Computed values

Within PBEsol, Ba$_{8}$SbAs$_{3}$H$_{4}$ in I4mm is found to have a conduction-band effective mass of 0.21 m0. Within TASK, RbIrTe$_{2}$ in R$\bar{3}$m is found to have a conduction-band effective mass of 0.32 m0. Within PBEsol, Tl$_{2}$ZrBr$_{6}$ in C2/m is found to have a conduction-band effective mass of 1.38 m0. ordered Cd$_{0.25}$Zn$_{0.75}$S$_{0.5}$Te$_{0.5}$ in P3m1 was studied in PBEsol, where its conduction-band effective mass equals 0.10 m0. Sr$_{2}$CaIn$_{2}$As$_{4}$ in C2/m was studied in HSE06, where its conduction-band effective mass equals 0.27 m0. Within rVV10, a freestanding sheet of TeSe$_{2}$ in R$\bar{3}$m (2L) (remark: doubtful: the gap is so narrow that the bands may be inverted) is found to have a conduction-band effective mass of 0.09 m0. AgGaP$_{2}$S$_{6}$ in C2 was studied in N12-SX, where its conduction-band effective mass equals 0.43 m0. Within r2SCAN, Ba6MoW3O18 in R3 is found to have a conduction-band effective mass of 5.16 m0. Within LAK, Ag2In4AsPTe4 in C222 is found to have a conduction-band effective mass of 0.06 m0. MgB$_{2}$F$_{8}$ in C2/m was studied in PBEsol+D3(BJ), where its conduction-band effective mass equals 0.64 m0. Within SCAN, Ba$_{2}$SiTe$_{4}$ in Ama2 is found to have a conduction-band effective mass of 0.41 m0. Within r²SCAN+D3(BJ), a freestanding sheet of In$_{2}$S$_{3}$ (indium sulphide) in Cm (2L) (remark: doubtful) is found to have a conduction-band effective mass of 0.43 m0. RbBaHgBi in F$\bar{4}$3m was studied in SCAN, where its conduction-band effective mass equals 0.18 m0. KTl$_{2}$F$_{7}$ in Cmmm was studied in PBEsol, where its conduction-band effective mass equals 0.41 m0. Within PBEsol, KTlInF7 in Amm2 is found to have a conduction-band effective mass of 0.47 m0. Within LDA, a freestanding sheet of ordered W$_{0.5}$Mo$_{0.5}$Se$_{0.5}$Te$_{1.5}$ in Pmn2$_{1}$ (1L) is found to have a conduction-band effective mass of 0.46 m0. A freestanding sheet of ordered Sb$_{2}$SSe$_{0.5}$Te$_{1.5}$ in Cm (1L) was studied in r²SCAN+D3(BJ) (remark: doubtful), where its conduction-band effective mass equals 0.51 m0. Within r2SCAN, Rb$_{2}$BaCd$_{2}$Se$_{2}$S$_{2}$ in Cm is found to have a conduction-band effective mass of 0.28 m0. Within PBEsol+D3(BJ), TeP$_{2}$O$_{6}$F$_{2}$ in P$\bar{3}$ is found to have a conduction-band effective mass of 1.23 m0. Within rev-vdW-DF2, Tl4ZrSe4 in C2/m (remark: doubtful) is found to have a conduction-band effective mass of 0.56 m0. HfTiSnS6 in Cm was studied in rev-vdW-DF2, where its conduction-band effective mass equals 0.67 m0. ordered MgTe$_{0.75}$S$_{0.25}$ in Cm was studied in r2SCAN, where its conduction-band effective mass equals 0.29 m0. ordered Ag$_{2}$Zn$_{0.5}$Cd$_{0.5}$SiS$_{2}$Se$_{2}$ in P1 was studied in r2SCAN, where its conduction-band effective mass equals 0.18 m0. Al$_{3}$B$_{3}$N$_{3}$SbP$_{2}$ in P31m was studied in r2SCAN, where its conduction-band effective mass equals 0.28 m0.